Compound, Space group, Case, Method, Remark, Result
Ta, Im-3m, "(111) surface, 6.6 Å film", DFT (PBEsol), -, mean nearest-neighbour distance 2.676 Å; film thickness (nucleus to nucleus) 5.062 Å; minimum distance between any two atoms 2.531 Å
wurtzite indium nitride, "P63mc, no. 186", "(11-20)-oriented surface, 3.6 Å thick", DFT (PBE), -, mean nearest-neighbour distance 2.069 Å; film thickness (nucleus to nucleus) 1.838 Å; minimum distance between any two atoms 2.069 Å
PtTa3S8, -, atomically thin sheet, DFT (PBE), -, mean nearest-neighbour distance 2.467 Å; thickness t measured between outermost atomic centres 2.989 Å; lattice parameter a 6.872 Å; mean bond length at the Ta site for 6-fold coordination 2.479 Å; mean bond length at the Pt site for 6-fold coordination 2.457 Å
CdHgTe2, R3m, "(11-20) surface, 4.6 Å film", DFT (PBEsol), -, mean nearest-neighbour distance 2.743 Å; film thickness (nucleus to nucleus) 2.838 Å; minimum distance between any two atoms 2.741 Å
SnSSe, "Imma, no. 74", "(110)-oriented surface, 10.6 Å thick", DFT (r2SCAN), -, mean nearest-neighbour distance 2.571 Å; film thickness (nucleus to nucleus) 8.796 Å; minimum distance between any two atoms 2.480 Å
AlTaO4, -, "(001) film, about 10 Å thick, with Se for the outermost O", DFT (PBEsol), -, mean nearest-neighbour distance 1.980 Å; thickness t measured between outermost atomic centres 10.71 Å; nearest-neighbor distance between a substituted site and the rest of the film 2.466 Å
Sn2RuPdLa, "I-4m2, no. 119", "(100)-oriented surface, 6.7 Å thick", DFT (PBE), -, mean nearest-neighbour distance 2.694 Å; film thickness (nucleus to nucleus) 5.247 Å; minimum distance between any two atoms 2.551 Å
AgAuPt2, "C2/m, no. 12", "(010)-oriented surface, 4.2 Å thick", DFT (PBEsol), -, mean nearest-neighbour distance 2.692 Å; film thickness (nucleus to nucleus) 2.847 Å; minimum distance between any two atoms 2.537 Å
CrWSi4, "C2/m, no. 12", "(100)-oriented surface, 3.8 Å thick", DFT (PBEsol), doubtful, mean nearest-neighbour distance 2.459 Å; film thickness (nucleus to nucleus) 2.425 Å; minimum distance between any two atoms 2.425 Å
BiSb, -, "(11-20) film, about 9 Å thick, with Pb for the outermost Sb", DFT (PBE), -, mean nearest-neighbour distance 3.052 Å; thickness t measured between outermost atomic centres 6.661 Å; nearest-neighbor distance between a substituted site and the rest of the film 3.117 Å
ZrTiSi2, Pmn21, "(100) surface, 9.2 Å film", DFT (PBEsol), -, mean nearest-neighbour distance 2.494 Å; film thickness (nucleus to nucleus) 7.541 Å; minimum distance between any two atoms 2.380 Å
Cd3HgSeTe3, R3m, "(11-20) surface, 9.1 Å film", DFT (PBEsol), -, mean nearest-neighbour distance 2.713 Å; film thickness (nucleus to nucleus) 7.573 Å; minimum distance between any two atoms 2.600 Å
pyrite-type osmium disulfide, -, "(001)-oriented surface, 11.3 Å thick", DFT (PBE), -, mean nearest-neighbour distance 2.279 Å; film thickness (nucleus to nucleus) 9.742 Å; minimum distance between any two atoms 2.221 Å
In2CuAu, "P-3m1, no. 164", "(10-10)-oriented surface, 10.9 Å thick", DFT (PBEsol), -, mean nearest-neighbour distance 2.627 Å; film thickness (nucleus to nucleus) 9.305 Å; minimum distance between any two atoms 2.561 Å
LN-type zinc metatitanate, -, "(11-20)-oriented surface, 5.1 Å thick", DFT (PBE), -, mean nearest-neighbour distance 1.864 Å; film thickness (nucleus to nucleus) 4.375 Å; minimum distance between any two atoms 1.761 Å
θ-CuAl2, "I4/mcm, no. 140", "(101)-oriented surface, 9.5 Å thick", DFT (PBE), -, mean nearest-neighbour distance 2.518 Å; film thickness (nucleus to nucleus) 8.223 Å; minimum distance between any two atoms 2.459 Å